Simulation summary

Formula & Case & Functional & Remark & Result \\
\hline
product complex of the gas-phase ligand exchange Co(Me-amd)2 + Zn(C2H5)2 → Co(Me-amd)(C2H5) + Zn(Me-amd)(C2H5) & quartet; Me-amd: N,N'-dimethylacetamidinate & PBE0-D3(BJ)//ωB97X-D3(BJ) & not checked against measurements & enthalpy at 298 K relative to the separated reactants -79.2 kJ/mol \\
monoclinic gallium oxide & Li$_{\mathrm{Ga}}$–V$_{\mathrm{O}}$ complex, O site: 3-fold Ga coordination, mean distance 1.91 Å, Ga site: 6-fold O coordination, mean distance 2.00 Å, net moment 1 μB (q = -1) and 0 μB (q = -2), metastable geometry for q = -2 & r²SCAN & one charge is never the lowest (negative U) & mass-weighted displacement ΔQ between the charge states (-1/-2) 5.54 amu^½ Å; largest displacement of an atom between the charge states (-1/-2) 0.56 Å \\